Calculations on the reaction N-H* + MoCp2H2 → N-MoH2(C5H5)* + CpH (MoCp2H2 = bis(cyclopentadienyl)dihydridomolybdenum) at a full inhibitor layer of acetylacetone (enol) (bound by Hacac + NH2* → C5H7O2* + NH3; 3.4 per nm²), less one molecule per cell, on a-Si3N4 with 4.3 NH2/nm² and 4.3 NH/nm² (1.16 nm² surface unit cell) with optB88-vdW//r2SCAN+rVV10 (remark: not checked against measurements; a spectator ligand has slipped on or left its metal; its edge-sharing tetrahedra may be unusually reactive; one patch of a glass that a learned potential made; the slab has a lower form) yield a saddle-point energy relative to the isolated reactants of 2.24 eV, an activation barrier from the adsorbed state of 3.17 eV and a change in transition-state energy on inhibition, inhibited minus uninhibited, most favourable site on each surface of 1.12 eV.